Calculated properties

Calculations on a random alloy of Co0.746Al0.254 (space group Fm-3m) with r²SCAN yield a volume of 11.6 A^3/atom.
With DD-RSH-CAM, we obtain for interstitial H in SnPO3F (space group P21/c) a (+/-) charge transition level above the VBM of 3.13 eV and a (+/-) charge transition level below the CBM of 2.76 eV.
Calculations on a random alloy of Sn0.119Ti0.881O2 (space group P42/mnm) with r²SCAN yield a mixing enthalpy of 11.1 meV/atom, an alloy interaction parameter of 0.319 eV per shared site, a D_calc of 4.59 g/cm^3 and a relative volume deviation from Vegard's law of 0.4 %.
With r²SCAN, we obtain for the (0001) surface of La2Ni2GeSi (space group P-6m2) (ending in La over NiSi and, on the other side, ending in NiGe over La) a mean surface energy γ of 1.43 J/m^2 and a mean direction-averaged surface stress (tensile positive) of 0.7 N/m.